## W3MoO12 (P4), -1.5% biaxial strain in the (001) plane
PET-OMAD-S (machine-learned potential) results
strain energy per atom: 2.928 meV per atom
mean in-plane normal stress in the tension-positive convention: -2.420 GPa

## rhombohedral Pb4SSe2Te (R3m, rhombohedral), -1% biaxial strain in the (0001) plane
PET-OMat-S (machine-learned potential) results
strain energy per atom: 1.029 meV per atom
mean in-plane normal stress in the tension-positive convention: -0.556 GPa

## monoclinic InGa5P3As3 (Pm, monoclinic), +3% uniaxial strain along [001]
MACE-MPA-0+D3(BJ) (machine-learned potential) results
strain energy per atom: 6.000 meV per atom
axial stress under uniaxial loading (tensile positive): 2.812 GPa

## orthorhombic Fe2CoPd2Ni (Amm2, orthorhombic), +1.5% uniaxial strain along [010]
PET-OMat-S (machine-learned potential) results
strain energy per atom: 0.916 meV per atom
axial stress under uniaxial loading (tensile positive): 1.528 GPa

## In2GaBi3 (C222), +1.6% biaxial strain in the (100) plane
PBEsol results
remark: doubtful
strain energy per atom: 3.149 meV per atom

## GeP, 2D sheet, +2.4% biaxial strain in its plane
PET-OMat-S (machine-learned potential) results
strain energy per atom: 9.587 meV per atom
mean in-plane stress (σ_xx + σ_yy)/2 (negative in compression): 1.922 N/m

## rhombohedral ScInGa2O6 (R3, rhombohedral), +0.8% biaxial strain in the (0001) plane
PBEsol results
strain energy per atom: 1.506 meV per atom
mean in-plane normal stress in the tension-positive convention: 3.041 GPa

## tetragonal InGaPAs (P-4m2, tetragonal), -3.6% biaxial strain in the (110) plane
PET-OMat-S (machine-learned potential) results
strain energy per atom: 20.08 meV per atom
mean in-plane normal stress in the tension-positive convention: -3.731 GPa